Simulation summary

[rev-vdW-DF2] reaction MoI2* + H* → MoI* + HI* on Mo/Si-terminated tetragonal MoSi2(110) (remark: this method puts whole depositions too far uphill): reaction energy relative to isolated adsorbed species, without coadsorbate interactions = 1.85 eV
[harmonic transition-state theory on optB88-vdW//rev-vdW-DF2] reaction Ru(cymene)(chd)* → Ru(cymene)* + chd* on Ru(10-15) precovered with 5.9 CO per nm², 1.69 nm² cell, chd: 1,3-cyclohexadiene, cymene: p-cymene (remark: the same calculation in rev-vdW-DF2 missed its lab check on clean surfaces' barriers; an adsorbate's ring lies on the surface, and has nearly left its metal; may be too fast, as any rise to the separated fragments isn't counted): log10 of the rate constant of the forward reaction in s⁻¹ at 200 °C = 6.8, log10 of the rate constant of the forward reaction in s⁻¹ at 300 °C = 8.0, log10 of the rate constant of the forward reaction in s⁻¹ at 400 °C = 8.8
[PBEsol on HSE06 geometries] wurtzite GaN, Mg_Ga-Mn_Ga pair, charge 0, spin 3/2, about Cs symmetry, nucleus: Ga with 4 N at 1.94 to 1.98 Å, 3.18 Å from the atom with the most spin, mean of 2 alike: nuclear quadrupole coupling constant (NQCC) of gallium-69 = 11.3 MHz, net unpaired spin inside the atomic Voronoi polyhedron = 0.016 electrons
[HSE06 on r2SCAN geometries] amorphous Ga-Zn mixed oxide with a molar Ga-to-Zn ratio of 5:1, O atom (bonded to 3 Ga at 1.85 to 1.90 Å) (the lower in coupling of 2 such), no defects, quench #3 (remark: such values missed their lab check; a learned potential made the glass): ¹⁷O quadrupole coupling constant (C_Q) = 5.24 MHz
[r²SCAN] Ti5Si3 (P63/mcm), Mn5Si3-type structure, in tension along [10-10], other stresses relaxed (remark: past the first instability in r2SCAN): energy relative to the unstrained structure at 20% tensile strain = 333.1 meV atom⁻¹, energy relative to the unstrained structure at 22.5% tensile strain = 399.2 meV atom⁻¹, energy relative to the unstrained structure at 25% tensile strain = 466.4 meV atom⁻¹, energy relative to the unstrained structure at 27.5% tensile strain = 533.2 meV atom⁻¹, energy relative to the unstrained structure at 30% tensile strain = 562.7 meV atom⁻¹
[r2SCAN on r2SCAN+rVV10 geometries] O-covered Ir(111) (0.25 ML, fcc sites, 2×2), surface Ir atom (bonded to 9 Ir, and to Cl of the adsorbate; 1.2 Å below the adsorbate-free surface's top heavy atom) beside intact adsorbed GaCl3, θ = 0.98 nm⁻² (remark: at best metastable, as a reacted form is lower): Bader atomic charge q(Ir) in the electronic ground state = 0.07 e, QTAIM charge of Ir in the presence of the core hole, including the hole's charge = -0.09 e
[r2SCAN+rVV10] Al_5/InP(110) (clean surface), lowest-energy isomer identified, without surface reaction (remark: this method missed its lab check; may include a change of the surface itself; the intact adatom is only metastable; rests on an intact structure that is metastable against reacting with the surface; the flat form isn't level): E_b/n relative to isolated adatoms (positive = attractive) = 0.51 eV, reaction energy for cluster(N) → cluster(N−1) + isolated adatom, all adsorbed = 0.65 eV
[rev-vdW-DF2] hydrogen-terminated germanium (111) with one hydrogen atom on every surface atom, band of the antisymmetric deformation of CH3 bonded to Si (6 modes per cell) at the reacting site after the step Ge-H* + SiMe3(NMe2) → Ge-SiMe3* + HNMe2, cell area 1.2 nm² (remark: the product may have lower forms): intensity-weighted average harmonic wavenumber = 1409 1/cm
[LAK on r2SCAN geometries] amorphous Ga-Zn oxide (Ga:Zn = 1:5), O atom (bonded to 1 Ga and 2 Zn; to 1 Ga and 3 Zn without the defect; 1.54 Å from the defect) at interstitial H (charge -1; as a hydroxyl; nearest metals Ga at 2.2 Å, Ga at 2.5 Å, Zn at 2.6 Å, Zn at 2.6 Å and Zn at 2.9 Å) (remark: such values missed their lab check; a learned potential made the glass; it may ionize in a larger cell; metals trap two of the electrons, and in HSE06 such forms are almost never as stable as charge +1): ¹⁷O quadrupole coupling constant (C_Q) = -3.30 MHz
[rev-vdW-DF2//r2SCAN+rVV10] bulk MgF2 crystal (P42/mnm), etch reaction MgF2(s) + H(Me2amd)(g) → MgF(Me2amd)(g) + HF(g) (Me2amd = N,N'-dimethylacetamidinate) (remark: only r2SCAN+rVV10 has a lab check's verdict): ΔE_rxn per atom removed (overall reaction) = 3.80 eV
[r2SCAN+rVV10] 4H-SiC(11-20) with hydrogen surface termination, reaction Al(CH3)3(g) + H* → Al(CH3)2* + CH4(g) (exchange with a surface group; the two bonds swap partners) at a surface Si atom, 1.07 nm² supercell (remark: charges from the smooth valence density): Bader partial charge q of the Si reaction center in the transition state = 1.95 e, Bader partial charge q of the H reaction center in the transition state = -0.25 e, Bader partial charge q of the Al reaction center in the transition state = 2.23 e, Bader partial charge q of the C reaction center in the transition state = -0.54 e
[binary-encounter-Bethe (BEB) theory on G0W0 levels//ωB97X-D3(BJ)] gaseous HfCl3(NCO), name: trichloro(isocyanato)hafnium (remark: not checked against measurements): maximum total electron-impact ionization cross section = 18.1 Å², incident electron energy at maximum ionization cross section = 76 eV
[optB88-vdW//rev-vdW-DF2] CH3OH on Mo(110) with 7.1 preadsorbed CO per nm², surface cell area 1.12 nm² (remark: the same calculation in rev-vdW-DF2 missed its lab check on clean surfaces): adsorption energy (negative values indicate binding) = -1.30 eV, E_ads − E_ads(clean surface), positive if weaker = -0.43 eV
[RPBE//r2SCAN+rVV10] HF/α-MoO3(010) adsorption system (10.8 molecules nm⁻², initially clean surface), 1.29 nm² surface cell (remark: a rebuilt layer, which a real surface needn't reach; the slab may be too thin): vacuum level shift relative to the unmodified surface, referenced to the electrostatic potential deep in the slab = -0.68 eV
[RPBE//rev-vdW-DF2] reaction Ti(N(CH3)2)3(Cp)* → Ti(N(CH3)2)3* + (Cp)* on Si-terminated C54-TiSi2(111) precovered with 2.8 (Cp) per nm², surface cell area 1.82 nm²: TS energy vs. gas-phase reactant = 4.58 eV
[ωB97M-V/SMD//B3LYP-D4 with 12 explicit outer waters and a learned potential's vibrations] aqueous conversion of [Ti(C7H5O3)(OH)(H2O)3]²⁺ (octahedral, singlet, ligand bound by 1 carboxyl O and 1 phenolic O, protonated at carboxyl O) to [TiO(C7H6O3)(H2O)4]²⁺ (octahedral, singlet, ligand bound by 1 carboxyl O, protonated at carboxyl O and phenolic O), balanced by liquid water; ligand, in any protonation state: salicylate (remark: not checked against measurements; unsure by about 10 kJ/mol): standard Gibbs energy difference (products − reactants) at 25 °C = 21.0 kJ mol⁻¹